DFT results

NbTiN2 (space group Pmc21) / SevenNet-0 (machine-learned potential) / Hill shear modulus 151.4 GPa / polycrystalline Young's modulus (Hill) 392.2 GPa / ν_VRH 0.295 / polycrystalline longitudinal elastic wave velocity v_l 8.836 km/s / speed of sound (shear waves, polycrystal) 4.766 km/s / elastic Debye temperature θ_D 723.1 K
IrRh2Zn (space group I4/mmm) / SevenNet-0 (machine-learned potential) (remark: doubtful: it relaxed to a cell whose proportions differ from the given one's by over 8%) / Hill shear modulus 34.76 GPa / polycrystalline Young's modulus (Hill) 99.33 GPa / elastic modulus C11 290.3 GPa / elastic modulus C12 177.5 GPa / elastic modulus C13 240.4 GPa / elastic modulus C33 253.5 GPa
ordered Hg0.375Cd0.625S (space group R3m) / DFT-PBEsol / Hill shear modulus 16.94 GPa / polycrystalline Young's modulus (Hill) 46.52 GPa / elastic modulus C11 89.97 GPa / elastic modulus C12 49.78 GPa / elastic modulus C13 43.77 GPa
B5P2As2Sb (space group R3m) / MACE-MPA-0 (machine-learned potential) / Hill shear modulus 68.40 GPa / polycrystalline Young's modulus (Hill) 178.3 GPa / elastic modulus C11 242.9 GPa / elastic modulus C12 96.39 GPa / elastic modulus C13 95.56 GPa / elastic modulus C33 304.0 GPa
Y4S3O4 (space group Amm2) / SevenNet-0+D3(BJ) (machine-learned potential) / Hill shear modulus 42.98 GPa / polycrystalline Young's modulus (Hill) 113.0 GPa / ν_VRH 0.315 / polycrystalline longitudinal elastic wave velocity v_l 5.864 km/s / speed of sound (shear waves, polycrystal) 3.047 km/s / elastic Debye temperature θ_D 396.2 K
ordered Sn2.5Ge0.5C2 (space group Imm2) / PET-MAD-S 1.6 (machine-learned potential) / Hill shear modulus 64.00 GPa / polycrystalline Young's modulus (Hill) 159.9 GPa / largest normal-mode wavenumber at the simulation cell's Brillouin-zone center 612.1 cm^-1 / ν_VRH 0.249 / hardness (Vickers, empirical estimate) 9.664 GPa / polycrystalline longitudinal elastic wave velocity v_l 5.373 km/s
FeRu2Co3Ga6 (space group C2/m) / SevenNet-l3i5 (machine-learned potential) / Hill shear modulus 45.75 GPa / polycrystalline Young's modulus (Hill) 125.7 GPa / largest normal-mode wavenumber at the simulation cell's Brillouin-zone center 265.7 cm^-1 / mixing energy relative to FeCoGa2 and RuCoGa2 in the P4/mmm structure 12.70 meV per atom / ν_VRH 0.374 / polycrystalline longitudinal elastic wave velocity v_l 4.987 km/s
KTlIn2Cl4 (space group P2/m) / SevenNet-0 (machine-learned potential) / Hill shear modulus 5.27 GPa / polycrystalline Young's modulus (Hill) 14.58 GPa / ν_VRH 0.382 / polycrystalline longitudinal elastic wave velocity v_l 2.687 km/s / speed of sound (shear waves, polycrystal) 1.173 km/s / elastic Debye temperature θ_D 122.6 K
anti-NiAs-type niobium nitride, at a pressure of 5 GPa / PET-OMAD-S (machine-learned potential) / Hill shear modulus 179.4 GPa / polycrystalline Young's modulus (Hill) 452.5 GPa / elastic modulus C11 535.5 GPa / elastic modulus C12 214.2 GPa / elastic modulus C13 196.8 GPa / elastic modulus C33 555.7 GPa [measured: NbN (phase not stated) at ambient pressure: shear modulus = 156 GPa (isotropic average), Young's modulus = 493 GPa]
Zr3As (space group Pm-3n) / PET-OMat-S (machine-learned potential) / Hill shear modulus 34.52 GPa / polycrystalline Young's modulus (Hill) 92.84 GPa / elastic modulus C11 198.5 GPa / elastic modulus C12 50.18 GPa / elastic modulus C44 19.52 GPa / ν_VRH 0.345
K3Lu3SeS5 (space group P31m) / PET-MAD-S 1.6 (machine-learned potential) / Hill shear modulus 28.65 GPa / polycrystalline Young's modulus (Hill) 71.11 GPa / largest normal-mode wavenumber at the simulation cell's Brillouin-zone center 275.7 cm^-1 / mixing energy relative to KLuSe2 and KLuS2 in the P-3m1 structure 3.611 meV per atom / ν_VRH 0.241 / polycrystalline longitudinal elastic wave velocity v_l 4.185 km/s
Mo6Sn2O (space group Fm-3m) / PET-OMat-S (machine-learned potential) / Hill shear modulus 50.95 GPa / polycrystalline Young's modulus (Hill) 138.2 GPa / elastic modulus C11 233.0 GPa / elastic modulus C12 124.5 GPa / elastic modulus C44 48.84 GPa / ν_VRH 0.357
PtS2Cl2 (space group C2/m) / rVV10 / Hill shear modulus 21.33 GPa / polycrystalline Young's modulus (Hill) 54.05 GPa / ν_VRH 0.267
Cs3Li3Bi2 (space group R-3m) / DFT (LDA) / Hill shear modulus 4.99 GPa / polycrystalline Young's modulus (Hill) 13.38 GPa / elastic modulus C11 23.32 GPa / elastic modulus C12 10.11 GPa / elastic modulus C13 9.70 GPa
Sr2ZrTiN4 (space group P4mm) / SevenNet-l3i5 (machine-learned potential) / Hill shear modulus 37.05 GPa / polycrystalline Young's modulus (Hill) 99.93 GPa / elastic modulus C11 141.5 GPa / elastic modulus C12 124.6 GPa / elastic modulus C13 72.65 GPa / elastic modulus C33 168.5 GPa
Mo3IrRuAl3 (space group P3m1) / PET-OMAD-S (machine-learned potential) / Hill shear modulus 79.98 GPa / polycrystalline Young's modulus (Hill) 212.0 GPa / elastic modulus C11 325.9 GPa / elastic modulus C12 152.6 GPa / elastic modulus C13 124.0 GPa / elastic modulus C33 370.0 GPa
Cs2Li4BrCl5 (space group I-42m) / HISS+SOC / Hill shear modulus 10.96 GPa / polycrystalline Young's modulus (Hill) 28.21 GPa / largest normal-mode wavenumber at the simulation cell's Brillouin-zone center 399.0 cm^-1 / mixing energy relative to CsLi2Br3 and CsLi2Cl3 in the P-4m2 structure 8.048 meV per atom / ν_VRH 0.286 / polycrystalline longitudinal elastic wave velocity v_l 3.527 km/s
Bi3SbO4F4 (space group Cm) / rVV10 / Hill shear modulus 27.80 GPa / polycrystalline Young's modulus (Hill) 69.04 GPa / ν_VRH 0.242
In2Al5As7 (space group R3m) / PET-MAD-S 1.6 (machine-learned potential) / Hill shear modulus 34.63 GPa / polycrystalline Young's modulus (Hill) 88.05 GPa / elastic modulus C11 116.0 GPa / elastic modulus C12 41.23 GPa / elastic modulus C13 33.41 GPa / elastic modulus C33 129.1 GPa
CsRbTe (space group P4/nmm) / DFT-PBEsol / Hill shear modulus 4.95 GPa / polycrystalline Young's modulus (Hill) 13.05 GPa / elastic modulus C11 18.51 GPa / elastic modulus C12 9.29 GPa / elastic modulus C13 8.27 GPa
Hg3STe2 (space group Cmc21) / Stillinger-Weber (force field) / Hill shear modulus 16.02 GPa / polycrystalline Young's modulus (Hill) 43.30 GPa / largest normal-mode wavenumber at the simulation cell's Brillouin-zone center 334.8 cm^-1 / ν_VRH 0.351 / polycrystalline longitudinal elastic wave velocity v_l 2.943 km/s / speed of sound (shear waves, polycrystal) 1.410 km/s
cadmium metaniobate (CdNb2O6) (space group C2/m) / CHGNet 0.3.0 (machine-learned potential) / Hill shear modulus 31.71 GPa / polycrystalline Young's modulus (Hill) 84.21 GPa / ν_VRH 0.328 / polycrystalline longitudinal elastic wave velocity v_l 4.883 km/s / speed of sound (shear waves, polycrystal) 2.471 km/s / elastic Debye temperature θ_D 342.1 K
Cd3Al3Bi3SeS2 (space group Cm) / DFT-PBEsol / Hill shear modulus 19.21 GPa / polycrystalline Young's modulus (Hill) 50.74 GPa / ν_VRH 0.321 / polycrystalline longitudinal elastic wave velocity v_l 3.566 km/s / speed of sound (shear waves, polycrystal) 1.832 km/s / elastic Debye temperature θ_D 199.4 K
TaNbNi (space group Ima2) / MACE-MPA-0 (machine-learned potential) / Hill shear modulus 54.50 GPa / polycrystalline Young's modulus (Hill) 150.7 GPa / largest normal-mode wavenumber at the simulation cell's Brillouin-zone center 243.0 cm^-1 / mixing energy relative to Ta2Ni and Nb2Ni in the I4/mcm structure -2.518 meV per atom / ν_VRH 0.383 / polycrystalline longitudinal elastic wave velocity v_l 4.971 km/s